DFT results

r2SCAN ΔSCF on r2SCAN+rVV10 geometries gives a surface Mg atom (bonded to 5 O, and to F of the adsorbate; 0.1 Å above the adsorbate-free surface's top heavy atom; one of 4 alike) beside intact adsorbed WF6 on clean (100)-oriented MgO surface (coverage 0.71 per nm²) (remark: its lab check passed, but had no case like this; its calibration, in a metal, may not carry over; a bond of the surface opens) a core-level Mg 2p3/2 binding energy (from the vacuum level of the adsorbate-free surface, calibrated to one measured line) of 53.95 eV.